Simulation summary

Cs2Li2HfSe4 [C222, no. 21] by PBEsol → electron band mass 0.88 m_e